First-principles data

GLLB-SC run on Li2TaNbO6 (R3), 2 + 2 superlattice finished: theoretical band gap Eg = 6.1 eV
GGA-PBEsol run on ZrHfSrBaO6 (F-43m), SL with (m, n) = (1, 1) finished: theoretical band gap Eg = 3.4 eV